Calculated properties

c-boron nitride, migration of the Mn interstitial, path: the lowest for long-range travel, charge +2 | HSE06 (remark: a change of spin could lower the barrier; a rival form or path lies close; not checked against measurements) | lowest eigenvalue of the saddle-point elastic dipole tensor relative to the orientation-averaged ground state (positive for lattice expansion) -17.4 eV | intermediate principal value of the saddle-point elastic dipole tensor relative to the orientation-averaged ground state (positive = expansive) 8.8 eV | largest eigenvalue of ΔPij = Pij(saddle) − ⟨Pij(ground state)⟩ averaged over orientations (positive for lattice expansion) 18.7 eV
alpha-beryllium monoxide, migration of the Zn interstitial, path: the lowest for long-range travel within one plane, charge +2 | PBEsol (remark: not checked against measurements) | lowest eigenvalue of the saddle-point elastic dipole tensor relative to the orientation-averaged ground state (positive for lattice expansion) -0.8 eV | intermediate principal value of the saddle-point elastic dipole tensor relative to the orientation-averaged ground state (positive = expansive) 0.7 eV | largest eigenvalue of ΔPij = Pij(saddle) − ⟨Pij(ground state)⟩ averaged over orientations (positive for lattice expansion) 3.8 eV
zinc-blende GaAs (space group F-43m), Te migration by the vacancy mechanism, path: the lowest for long-range travel, on As's site, paired with a vacancy of As, charge -2 | PBEsol (remark: a rival form or path lies close; the same calculation in r2SCAN missed its lab check) | lowest eigenvalue of the saddle-point elastic dipole tensor relative to the orientation-averaged ground state (positive for lattice expansion) -17.6 eV | intermediate principal value of the saddle-point elastic dipole tensor relative to the orientation-averaged ground state (positive = expansive) 0.2 eV | largest eigenvalue of ΔPij = Pij(saddle) − ⟨Pij(ground state)⟩ averaged over orientations (positive for lattice expansion) 6.1 eV
rutile SnO2 (space group P42/mnm), He migration by the interstitial mechanism, path: the lowest for long-range travel along one line, charge 0 | PBEsol (remark: not checked against measurements) | lowest eigenvalue of the saddle-point elastic dipole tensor relative to the orientation-averaged ground state (positive for lattice expansion) 0.3 eV | intermediate principal value of the saddle-point elastic dipole tensor relative to the orientation-averaged ground state (positive = expansive) 0.9 eV | largest eigenvalue of ΔPij = Pij(saddle) − ⟨Pij(ground state)⟩ averaged over orientations (positive for lattice expansion) 0.9 eV